Simulation summary

## KOCN in #160
r2SCAN results
shear modulus: 3 GPa
Young's modulus: 10 GPa